Computed values

## InAlP2 (space group P-4m2), +1.6% uniaxial strain along [001]
DFT-PBEsol results
computed band gap: 1.44 eV
experiment: Al0.5In0.5P (alloy, F-43m): smallest direct gap 2.61 eV (film, 6e+17 carriers per cm³, p-type cladding layer in laser structure, photoreflectance)

## EuZnSe2 (space group R-3m)
DFT-PBE results
computed band gap: 0.00 eV

## PbCaZr2O6 (space group I-42m)
SCAN results
computed band gap: 3.65 eV

## K2MgFeF6 (space group C2/m)
DFT-HSE06 results
computed band gap: 3.88 eV

## ordered WGe0.2Si1.8 (space group Imm2), -1.2% uniaxial strain along [010]
DFT-PBE results
computed band gap: 0.00 eV

## AlW (space group Cmm2)
DFT-PBEsol results
computed band gap: 0.00 eV

## spinel cadmium chromium sulfide (space group Fd-3m)
DFT-PBE results
remark: doubtful
computed band gap: 0.51 eV
experiment: optical gap 1.57 eV (spinel, optical measurements)

## Nb3VC2 (space group P3m1), +2.4% shear strain between [0001] and [11-20]
HSE06+D3(BJ) results
computed band gap: 0.00 eV

## tungsten diselenide (WSe2), two-dimensional (2D) nanosheet
DFT-PBE results
computed band gap: 1.56 eV

## YAuS3 (space group C2/c)
DFT-PBEsol results
computed band gap: 0.00 eV

## Pt3Mg3SnSb (space group Pmm2)
DFT-PBEsol results
computed band gap: 0.00 eV

## HfTiNbN3 (space group P-3m1), P-3m1 order with 0% unlike pairs
DFT-r2SCAN results
computed band gap: 0.00 eV